DFT results

According to LAK on r²SCAN geometries, an H atom (of a hydroxyl; nearest O at 0.982 and 1.80 Å; its O has Ga at 1.96 Å (which has 4 O), In at 2.20 Å (6 O), In at 2.49 Å (6 O)) at interstitial H (charge +1; as a hydroxyl; nearest metals Zn at 2.4 Å, Ga at 2.5 Å, Ga at 2.6 Å, In at 2.8 Å and In at 3.0 Å) in low-density amorphous structure of InGaZnO4 at 4.75 grams per cubic centimetre (remark: such values missed their lab check, which had only other elements; a learned potential made the glass; includes a lasting rearrangement of the glass) has a quadrupole coupling C_Q of ²H of 0.234 MHz and a field-gradient asymmetry η of 0.07.